First-principles data

[TASK] interstitial H near the interface of SiO2 on Si0.75Ge0.25(110) strained to Si, distance to interface 2 = 5.2 Å, in a-SiO2, CN(O) = 1 at q = +1, CN(Si) = 1 at q = -1 (remark: one site in one model; its depth differs with its charge; the same calculation in HSE06 missed its lab check): Et − Ev (+1/-1), Si0.75Ge0.25 = 0.68 eV